CuScHfSe<sub>4</sub> in No. 74, point defect Sc<sub>Hf</sub>, Δμ at the growth limit of lowest defect ΔH<sub>f</sub> by r2SCAN with HSE06 band edges -> formation energy at the VBM for charge state 0 0.26 eV, formation energy at the VBM for charge state -1 0.27 eV
La2SbN in P4/nmm, (101) surface, ending in Sb over La by r2SCAN+rVV10 -> Sb surface-atom displacement along the outward normal, referenced to the slab center -0.12 angstrom
beta-Si<sub>3</sub>N<sub>4</sub> in No. 176, point defect Ti<sub>Si</sub> by HSE (remark: further charges may be stable) -> acceptor level (-1/0) above E<sub>v</sub> 3.58 eV, acceptor level (-1/0) below E<sub>c</sub> 2.18 eV, double acceptor level (-2/-1) above E<sub>v</sub> 5.61 eV, double acceptor level (-2/-1) below E<sub>c</sub> 0.16 eV
Ca2MgI6 in P-31m by HSE -> calculated E<sub>g</sub> (1L) 4.73 eV
CaB<sub>4</sub>S<sub>7</sub> in No. 31, point defect B<sub>S</sub>, 4b (0.24 0.84 0.51), allowed μ<sub>i</sub> giving the lowest defect E<sub>form</sub> by r2SCAN with HSE06 band edges (remark: further charges may be stable) -> formation energy for E<sub>F</sub> in the middle of the band gap 2.16 eV
Ca<sub>2</sub>VO<sub>3</sub> in No. 164, (10-12)-oriented surface, outermost layer Ca<sub>2</sub>VO<sub>3</sub>, subsurface Ca<sub>2</sub>VO<sub>3</sub> by r2SCAN+U -> Ca surface-atom displacement along the outward normal, referenced to the slab center 0.04 angstrom, V surface-atom displacement along the outward normal, referenced to the slab center -0.16 angstrom
ScWN<sub>3</sub> in No. 11, point defect Mg<sub>Sc</sub>, atomic chemical potentials pinned by the products of host decomposition by r2SCAN with HSE06 band edges (remark: further charges may be stable) -> formation energy for E<sub>F</sub> in the middle of the band gap 1.83 eV
cinnabar-type HgSe in No. 154, hole trapped by its own lattice distortion by r2SCAN+rVV10 (remark: no self-trapped carrier was found) -> E<sub>ST</sub> 0.00 eV
NaSm3SiS7 in P63, (10-10) surface, ending in half a plane of Na over S, from the bulk band edges by HSE (remark: 4f levels left out) -> valence band maximum below the vacuum level 4.57 eV
MgSiAsP in No. 9, point defect Nb<sub>Si</sub> by r2SCAN with HSE06 band edges -> 0–0 transition energy for electron capture starting from charge state +1 1.00 eV, lattice relaxation energy for electron capture by the +1 charge state 0.13 eV, average phonon energy for electron capture in charge state +1 35 meV, lower limit of the Huang-Rhys parameter for electron capture at q = +1 3.8, classical nonradiative multiphonon (NMP) barrier for electron capture in charge state +1 1.39 eV, emission maximum assuming radiative electron capture by a center of charge +1 0.87 eV
D03 Fe<sub>3</sub>Al, (111)-oriented surface, outermost layer a half-occupied layer of Fe, subsurface Fe and Al by r²SCAN -> work function Φ 3.80 eV
monoclinic Ga<sub>2</sub>O<sub>3</sub>, Ca<sub>Ga</sub>–Zr<sub>Ga</sub> by PBE0 -> pairing energy (Ca<sub>Ga</sub><sup>0</sup> + Zr<sub>Ga</sub><sup>+1</sup> ⇌ (Ca<sub>Ga</sub>-Zr<sub>Ga</sub>)<sup>+1</sup>, positive = bound) 0.27 eV, pairing energy (Ca<sub>Ga</sub><sup>-1</sup> + Zr<sub>Ga</sub><sup>+1</sup> ⇌ (Ca<sub>Ga</sub>-Zr<sub>Ga</sub>)<sup>0</sup>, positive = bound) 0.55 eV